{"compound": "free-standing Hf0.5Zr0.5O2 slab (parent phase: polar orthorhombic Pca21, orientation: (011), cation layers: 8)", "system": "polar axis c, Hf and Zr in alternate planes, at +1.5% biaxial strain, with 1 × (OH⁻ added on the positive face and H⁺ added on the negative face) per 39 Å² cell", "method": "HSE06 on r2SCAN+rVV10 geometries", "remark": "not checked against measurements; rough, as the bare film leaves this phase", "H2O uptake energy of the bare film, normalised to the number of charge pairs placed on its faces (negative if favourable) [eV]": -0.684}
{"compound": "free-standing ZrO2 slab (parent phase: polar orthorhombic Pca21, orientation: (001), cation layers: 6)", "system": "[001] polar axis, fluorine replacing oxygen 2 for 1, 2 O replaced per 27 Å² on each face, face polarity from the unrelaxed cut", "method": "PBEsol on r2SCAN+rVV10 geometries", "remark": "not checked against measurements; the film left that phase as it relaxed, and what it became depends on the search; rough, as the bare film leaves this phase", "reaction energy ΔEr of the pristine film with HF, releasing H2O, per O replaced by 2 F (negative if favourable) [eV]": -2.463}
{"compound": "t-HfO2 (110) slab in vacuum (P42/nmc, 6 cation layers)", "system": "orientation given for a 3.6 × 3.6 × 5.2 Å bulk cell, each surface carrying 1 adsorbed HCl per 26 Å²", "method": "one-shot HSE06 on r2SCAN+rVV10 orbitals and geometries", "remark": "not checked against measurements; the film left that phase as it relaxed, and what it became depends on the search; the bare film was held to its symmetry", "reaction energy per HCl taken up by the bare film (negative if exothermic) [eV]": -3.037}